First-principles data

Calculations on the (110) surface of AgSn in I4/m (15.0 Å film) with r2SCAN+D3(BJ) (remark: doubtful: it includes the strain energy of another functional's geometry) yield a surface energy σ of 0.65 J/m².